Calculated properties

[DFT-r2SCAN] Ca2Zr3O8 (space group C2/m): binding energy of a hydrogen-like donor = 129.9 meV, orbital radius of a hydrogen-like donor = 3.75 Å, static permittivity that screens a point charge = 15.9
[r2SCAN+rVV10] B1 quicklime, (411) surface plane: surface energy = 1.56 J/m² [observed: CaO (Fm-3m): mean surface energy = 1.37 J/m² (powder, 296 K, surface enthalpy from heat of solution, heat of dissolution)]
[the study of a molecule's splitting in DFT (r2SCAN, on a path from the gas that only a learned potential relaxed)] tetragonal niobium arsenide (space group I41md), (103) surface plane (remark: on the Nb side of (103)): barrier to splitting gaseous H2 in r2SCAN = 0 eV
[DFT-PBEsol] tetragonal Li4TaO5 (space group I4/m), (110) surface plane: work function = 6.02 eV
[DFT-r2SCAN] hexagonal Hf2Mn12P7 (space group P-6): density = 7.59 g/cm³, energy above competing phases = 13 meV/atom, cohesive energy = 4.28 eV/atom, states at Fermi level = 0.53 per eV per atom
[DFT-HSE06] orthorhombic chromium sulfide chloride (space group Pmmn): theoretical least direct gap = 1.88 eV
[DFT-r2SCAN] PtN2 (space group Pa-3), interstitial Na: binding energy of one added Na atom = -8.01 eV, voltage for one added Na atom = -8.01 V, volume that one added Na atom takes up = 18.3 Å³, change of the cell's net moment with one Na atom added = 0.00 μB
[r2SCAN+rVV10] hexagonal Ni2VTe3 (space group P63/mmc): density = 7.65 g/cm³, energy above competing phases = 88 meV/atom, cohesive energy = 3.94 eV/atom, states at Fermi level = 0.62 per eV per atom